compound  symmetry  system  method  remark  harmonic wavenumber (96-site cell, one k-point) [cm-1]
monoclinic HfO2  P2_1/c, #14  nitrogen-calcium pair (N(O)–Ca(Hf)), charge +3, at a 3-fold site of O, C1 symmetry, local vibrational mode: the highest of 2  PBEsol at r2SCAN's lattice  its lab check passed, but had no case like this; the structure may be metastable in r2SCAN  977